Computed values

According to B3LYP-D4/C-PCM, the first transition state in the aqueous cleavage of the Ge-Ge bond of Ge(OGeH3)(GeH3)2-GeH3 (a cluster model of germanium under its native oxide) by water (3 further explicit waters, in pure water, associative path; at this point: Ge-O forms and H transfer) has a Ge-Ge distance (bond to the leaving group) of 2.592 Å, a magnitude of the imaginary frequency of 447 cm-1, a Ge-O distance (forming bond) of 1.973 Å and an angle between the forming bond and the bond to the leaving group of 87 degrees.

According to B3LYP-D4/C-PCM, the first transition state in the aqueous cleavage of the Ge-Ge bond of GeH2(GeH3)-GeH3 (a cluster model of germanium) by HF2⁻ (no further explicit waters, etchant at 1 mol/L, direct path with no adduct; at this point: Ge-F forms and Ge-Ge breaks) has a Ge-Ge distance (bond to the leaving group) of 2.830 Å, a magnitude of the imaginary frequency of 92 cm-1, a Ge-F distance (forming bond) of 1.971 Å and an angle between the forming bond and the bond to the leaving group of 170 degrees.